Zr2CoPTe [P63/mmc] was studied in r2SCAN, where its density of states at the Fermi energy including spin-orbit interaction equals 0.36 per eV per atom.

Na6O(AsO4)Br [F-43m, cubic] was studied in r2SCAN with spin–orbit coupling, where its SOC-induced valence-band spin splitting equals 9 meV and its spin splitting of the conduction band equals 0.00 meV.

Within r2SCAN, IrZn2Ga [P63/mmc] is found to have a density of states at the Fermi energy including spin-orbit interaction of 0.45 per eV per atom.

RbNaCu2F8 [I-4] was studied in r2SCAN, where its formation energy per atom equals -2.10 eV atom⁻¹.

Within r2SCAN, Nb8Mo [I4/mmm, tetragonal] is found to have a L* (CIELAB colour) of 80, a CIELAB red-green coordinate a* of 1, a CIE b* of -2 and a CIELAB chroma of 2.

Ag8Ga3 [C2/m, monoclinic] was studied in r2SCAN, where its plasma frequency equals 6.74 eV, its RMS Fermi velocity equals 10.6 ×10⁵ m/s, its resistivity–mean free path product (ρλ) equals 12.0 ×10⁻¹⁶ Ω m², its lowest plasma frequency ωp equals 6.21 eV, its highest plasma frequency ωp in any direction equals 7.36 eV and its resistivity scaling figure of merit ρλ for the best axis equals 9.98 ×10⁻¹⁶ Ω m².

Within r2SCAN, Sc5Co2PtIn2 [P4/mbm, tetragonal] is found to have an average volume per atom of 19.1 Å^3/atom.

CaZnAsBr [R-3m] was studied in r2SCAN+rVV10, where its average volume per atom equals 24.7 Å^3/atom.

Within r2SCAN+rVV10, FrSbCl4 [C2/m] is found to have a mean Fr Bader volume of 40.9 Å³, a mean Sb Bader volume of 20.7 Å³ and a mean Cl Bader volume of 31.1 Å³.

Within r2SCAN+U, Ba2Cu2FeO6 [C2/m, monoclinic] is found to have a density of electronic states at εF of 0.22 per eV per atom.

Within r2SCAN, WRuB4 [P-6m2, hexagonal] is found to have a reflectivity for light of wavelength 450 nm of 46 %, a reflectivity for light of wavelength 550 nm of 42 %, a reflectivity for light of wavelength 633 nm of 41 % and a reflectivity for light of wavelength 650 nm of 41 %.

Cu2MnTiS4 [I-42m] was studied in r2SCAN, where its minimum Ti–S interatomic distance equals 2.29 Å, its minimum Cu–S interatomic distance equals 2.30 Å and its minimum Mn–S interatomic distance equals 2.40 Å.